compound & case & functional & remark & incorporation energy of ½F2 into the O vacancy (initial charge 0, final charge +1, Fermi energy at the CBM, negative if exothermic) [eV] \\
\hline
fluorine incorporated in place of oxygen in an amorphous Ga-Zn-O network (Ga-to-Zn ratio of 1 to 5) & at an O site originally bonded to Zn at 1.82 Å, Zn at 2.05 Å, Zn at 2.12 Å, Zn at 2.18 Å & HSE06 & a learned potential made the glass; not checked against measurements; one site in one model & -4.22 \\
single F-for-O substitution in an amorphous oxide with cation composition In:Ga:Zn = 2:3:1 & at an O site originally bonded to Ga at 1.88 Å, Ga at 2.02 Å, Zn at 2.12 Å, In at 2.22 Å & DD-PBE0 & a learned potential made the glass; not checked against measurements; one site in one model; includes a lasting rearrangement of the glass & -4.69 \\